{"compound": "Mn2Pt2Ni7", "space_group": "C2/m", "method": "PET-OMat-S (machine-learned potential)", "shear modulus (Hill average) [GPa]": 72.28, "Young's modulus (Hill average) [GPa]": 190.7, "Poisson's ratio (Hill average)": 0.319, "longitudinal speed of sound in a polycrystal [km/s]": 4.911, "transverse speed of sound in a polycrystal [km/s]": 2.532, "elastic Debye temperature [K]": 366.7}
{"compound": "Ag2Al5Cu2Ni", "space_group": "Cm", "method": "MACE-MPA-0 (machine-learned potential)", "shear modulus (Hill average) [GPa]": 44.02, "Young's modulus (Hill average) [GPa]": 115.5, "Poisson's ratio (Hill average)": 0.312, "longitudinal speed of sound in a polycrystal [km/s]": 5.261, "transverse speed of sound in a polycrystal [km/s]": 2.750, "elastic Debye temperature [K]": 368.9}
{"compound": "AlIn3N5Y", "space_group": "Imm2", "method": "SevenNet-l3i5 (machine-learned potential)", "shear modulus (Hill average) [GPa]": 44.98, "Young's modulus (Hill average) [GPa]": 121.1, "Poisson's ratio (Hill average)": 0.346, "longitudinal speed of sound in a polycrystal [km/s]": 5.766, "transverse speed of sound in a polycrystal [km/s]": 2.796, "elastic Debye temperature [K]": 376.7}
{"compound": "BFeNi2", "space_group": "Pnma", "method": "PET-OMat-S (machine-learned potential)", "shear modulus (Hill average) [GPa]": 71.18, "Young's modulus (Hill average) [GPa]": 192.6, "Poisson's ratio (Hill average)": 0.353, "longitudinal speed of sound in a polycrystal [km/s]": 6.265, "transverse speed of sound in a polycrystal [km/s]": 2.989, "elastic Debye temperature [K]": 471.1}
{"compound": "ZnCN2", "space_group": "R-3m", "method": "PET-OMAD-S (machine-learned potential)", "shear modulus (Hill average) [GPa]": 28.19, "Young's modulus (Hill average) [GPa]": 78.31, "elastic constant C11 [GPa]": 149.0, "elastic constant C12 [GPa]": 68.31, "elastic constant C13 [GPa]": 83.24, "elastic constant C33 [GPa]": 390.1}
{"compound": "Y2Os2CGe2", "space_group": "C2/m", "method": "MACE-MPA-0 (machine-learned potential)", "shear modulus (Hill average) [GPa]": 55.32, "Young's modulus (Hill average) [GPa]": 142.9, "Poisson's ratio (Hill average)": 0.291, "longitudinal speed of sound in a polycrystal [km/s]": 4.427, "transverse speed of sound in a polycrystal [km/s]": 2.401, "elastic Debye temperature [K]": 306.1}
{"compound": "TiV4W", "space_group": "F-43m", "method": "PET-OMat-S (machine-learned potential)", "shear modulus (Hill average) [GPa]": 46.03, "Young's modulus (Hill average) [GPa]": 127.3, "elastic constant C11 [GPa]": 244.5, "elastic constant C12 [GPa]": 148.0, "elastic constant C44 [GPa]": 44.62, "Poisson's ratio (Hill average)": 0.382}
{"compound": "GeHfNSc6", "space_group": "F-43m", "method": "PET-OMat-S (machine-learned potential)", "shear modulus (Hill average) [GPa]": 32.03, "Young's modulus (Hill average) [GPa]": 82.46, "elastic constant C11 [GPa]": 92.97, "elastic constant C12 [GPa]": 50.34, "elastic constant C44 [GPa]": 42.09, "Poisson's ratio (Hill average)": 0.287}
{"compound": "Co3Ni2Pt2Ru3", "space_group": "P4mm", "method": "MACE-MPA-0 (machine-learned potential)", "shear modulus (Hill average) [GPa]": 113.1, "Young's modulus (Hill average) [GPa]": 293.0, "elastic constant C11 [GPa]": 423.3, "elastic constant C12 [GPa]": 125.7, "elastic constant C13 [GPa]": 185.4, "elastic constant C33 [GPa]": 309.6}
{"compound": "CoTa4W5", "space_group": "P4/mmm", "method": "PET-OMat-S (machine-learned potential)", "shear modulus (Hill average) [GPa]": 70.02, "Young's modulus (Hill average) [GPa]": 191.5, "elastic constant C11 [GPa]": 336.7, "elastic constant C12 [GPa]": 209.8, "elastic constant C13 [GPa]": 183.3, "elastic constant C33 [GPa]": 341.9}
{"compound": "Hg7Se5Te2", "space_group": "R3m", "method": "Stillinger-Weber (force field)", "shear modulus (Hill average) [GPa]": 16.67, "Young's modulus (Hill average) [GPa]": 44.80, "elastic constant C11 [GPa]": 70.95, "elastic constant C12 [GPa]": 36.59, "elastic constant C13 [GPa]": 34.70, "elastic constant C33 [GPa]": 76.39}
{"compound": "CaCuF2O2Sr", "space_group": "Cmcm", "system": "in the SrPbCuO2F2 lattice", "method": "SevenNet-0 (machine-learned potential)", "shear modulus (Hill average) [GPa]": 35.47, "Young's modulus (Hill average) [GPa]": 89.90, "Poisson's ratio (Hill average)": 0.267, "longitudinal speed of sound in a polycrystal [km/s]": 5.236, "transverse speed of sound in a polycrystal [km/s]": 2.950, "elastic Debye temperature [K]": 394.4}
{"compound": "GaV2", "space_group": "Cmcm", "method": "PET-MAD-S 1.6 (machine-learned potential)", "shear modulus (Hill average) [GPa]": 82.21, "Young's modulus (Hill average) [GPa]": 209.9, "Poisson's ratio (Hill average)": 0.277, "longitudinal speed of sound in a polycrystal [km/s]": 6.174, "transverse speed of sound in a polycrystal [km/s]": 3.429, "elastic Debye temperature [K]": 476.5}
{"compound": "Zn3Se2Te", "space_group": "I-4m2", "method": "PET-MAD-S 1.6 (machine-learned potential)", "shear modulus (Hill average) [GPa]": 28.22, "Young's modulus (Hill average) [GPa]": 72.32, "elastic constant C11 [GPa]": 99.06, "elastic constant C12 [GPa]": 23.35, "elastic constant C13 [GPa]": 43.17, "elastic constant C33 [GPa]": 78.76}
{"compound": "Mn6STe5", "space_group": "R32", "method": "SevenNet-0 (machine-learned potential)", "remark": "not the ground state", "shear modulus (Hill average) [GPa]": 20.35, "Young's modulus (Hill average) [GPa]": 52.49, "elastic constant C11 [GPa]": 73.47, "elastic constant C12 [GPa]": 26.77, "elastic constant C13 [GPa]": 29.28, "elastic constant C33 [GPa]": 58.26}
{"compound": "AuCuP2Sr2", "space_group": "P-6m2", "method": "HSE06 hybrid DFT", "shear modulus (Hill average) [GPa]": 44.67, "Young's modulus (Hill average) [GPa]": 110.1, "elastic constant C11 [GPa]": 157.1, "elastic constant C12 [GPa]": 50.55, "elastic constant C13 [GPa]": 31.60, "elastic constant C33 [GPa]": 97.02}
{"compound": "As2Ga2Sr", "space_group": "P63/mmc", "method": "PET-OMat-S (machine-learned potential)", "shear modulus (Hill average) [GPa]": 35.74, "Young's modulus (Hill average) [GPa]": 86.17, "elastic constant C11 [GPa]": 95.92, "elastic constant C12 [GPa]": 24.65, "elastic constant C13 [GPa]": 26.74, "elastic constant C33 [GPa]": 91.03}
{"compound": "AsBr4Rb", "space_group": "C2", "method": "SevenNet-l3i5 (machine-learned potential)", "shear modulus (Hill average) [GPa]": 1.93, "Young's modulus (Hill average) [GPa]": 5.16, "Poisson's ratio (Hill average)": 0.334, "longitudinal speed of sound in a polycrystal [km/s]": 1.566, "transverse speed of sound in a polycrystal [km/s]": 0.781, "elastic Debye temperature [K]": 75.12}
{"compound": "Ti3Nb2Cr2", "space_group": "C2/m", "method": "MACE-MPA-0 (machine-learned potential)", "shear modulus (Hill average) [GPa]": 25.03, "Young's modulus (Hill average) [GPa]": 70.74, "Poisson's ratio (Hill average)": 0.413, "longitudinal speed of sound in a polycrystal [km/s]": 5.091, "transverse speed of sound in a polycrystal [km/s]": 1.962, "elastic Debye temperature [K]": 263.9}
{"compound": "AgIr2La2", "space_group": "Cmmm", "method": "MACE-MPA-0 (machine-learned potential)", "shear modulus (Hill average) [GPa]": 23.16, "Young's modulus (Hill average) [GPa]": 63.47, "Poisson's ratio (Hill average)": 0.370, "longitudinal speed of sound in a polycrystal [km/s]": 3.260, "transverse speed of sound in a polycrystal [km/s]": 1.480, "elastic Debye temperature [K]": 171.8}
{"compound": "BaF6Pb", "space_group": "R-3", "method": "PET-MAD-S 1.6+D3(BJ) (machine-learned potential)", "shear modulus (Hill average) [GPa]": 24.53, "Young's modulus (Hill average) [GPa]": 62.25, "elastic constant C11 [GPa]": 85.56, "elastic constant C12 [GPa]": 25.30, "elastic constant C13 [GPa]": 16.30, "elastic constant C33 [GPa]": 119.4}
{"compound": "Cd6SSeTe4", "space_group": "Cm", "method": "DFT (PBEsol)", "shear modulus (Hill average) [GPa]": 10.14, "Young's modulus (Hill average) [GPa]": 26.95, "Poisson's ratio (Hill average)": 0.329, "longitudinal speed of sound in a polycrystal [km/s]": 2.658, "transverse speed of sound in a polycrystal [km/s]": 1.342}
{"compound": "AgBiCoIn", "space_group": "Pmn21", "method": "PET-OMat-S (machine-learned potential)", "shear modulus (Hill average) [GPa]": 23.15, "Young's modulus (Hill average) [GPa]": 62.11, "Poisson's ratio (Hill average)": 0.341, "longitudinal speed of sound in a polycrystal [km/s]": 3.159, "transverse speed of sound in a polycrystal [km/s]": 1.550, "elastic Debye temperature [K]": 187.4}
{"compound": "AuC4CuRb2", "space_group": "P4/mmm", "method": "DFT (PBEsol)", "shear modulus (Hill average) [GPa]": 16.67, "Young's modulus (Hill average) [GPa]": 43.13, "elastic constant C11 [GPa]": 26.50, "elastic constant C12 [GPa]": 14.66, "elastic constant C13 [GPa]": 0.69}